Compound; System; Functional; Remark; IIR per cell (E ⊥ surface) [km/mol]
a-SiO2 terminated by OH at an areal density of 4.1 nm⁻²; band of the O-H stretch of hydrogen-bonded OH bonded to Si (one mode per cell) at the reacting site before the step O-H* + Si(nPr)(OMe)3 → O-Si(nPr)(OMe)2* + MeOH, A_cell = 1.5 nm²; rev-vdW-DF2; "not checked against measurements; one small patch, and a learned potential made the glass"; 11
Si(100)-(2×1)-H phase with all dimers doubly occupied as H–Si–Si–H; "band of the bend of CH bonded to two C and Ru (mixed with the skeletal bend at CH bonded to two C and Ru; the 6th highest in wavenumber of 6 such; 5 modes per cell) at the reacting site after the step Si-H* + RuCp2 → Si-Ru(C5H5)* + CpH, A_cell = 1.2 nm²"; r2SCAN+rVV10; "not checked against measurements; this method's intensities are noisy on Si and Ge, and weak ones by twofold or more; the product may have lower forms"; 17